First-principles data

Compound, Space group, System, Functional, WF [eV]
FeCoIr2, I-4m2, (112) surface, DFT-r2SCAN, 5.15